{"formula": "Al4PtCo5La2", "sg": "Cmmm, orthorhombic", "xc": "DFT (PBEsol)", "remark": "doubtful: the cell and its end members may not have kept one structure", "ΔH_mix relative to LaPt3Al2 (P6/mmm) and LaCo3Al2 (P6/mmm) [meV per atom]": -16.73}